Calculated properties

When a surface O atom (bonded to Si, and to W of the adsorbate; 0.1 Å above the adsorbate-free surface's top heavy atom) beside the adsorbed product of the step O-WF5* + NH3 → O-WF4(NH2)* + HF (earlier: WF6 binds at O-H and loses F as HF) on α-cristobalite SiO2(101) with 4.9 single silanols per nm² (coverage 0.61 per nm²) is calculated with HSE06 ΔSCF on r²SCAN+rVV10 geometries (remark: its lab check passed, but had no case like this; the product may have lower forms), the core-level O 1s binding energy (from the vacuum level of the adsorbate-free surface, calibrated to one measured line) is 538.49 eV and the core-level O 1s binding-energy shift (relative to the substrate's own line) is 0.53 eV. When a Ga atom (bonded to 4 O; 3.43 Å from the defect) at an O vacancy holding two H (charge +2; as one H on metal and a hydroxyl; the missing O was bonded to 2 In, 1 Ga and 1 Zn; nearest metals Ga at 1.9 Å, In at 2.2 Å, In at 2.6 Å, Zn at 2.6 Å and Zn at 3.5 Å) in amorphous InGaZnO4 of low density (4.75 g/cm³) is calculated with DFT-r2SCAN (remark: not checked against measurements; a learned potential made the glass; without the cell's charged background, about 0.2 eV higher per unit of positive charge; with the core hole its sign may differ), the initial-state Ga 1s binding-energy shift (relative to its element's mean in the defect-free film) is 0.00 eV and the initial-state Ga 1s binding-energy shift (relative to the same atom without the defect) is 0.43 eV.